First-principles data

When a N substitutional in diamond cubic Si [Fd-3m, No. 227] (lowest-energy structure taken separately for each charge) is calculated with HSE06, the triply degenerate eigenvalue of the elastic dipole tensor (q = +1, EF = Ev, > 0 for dilatation of the crystal) is -16.2 eV.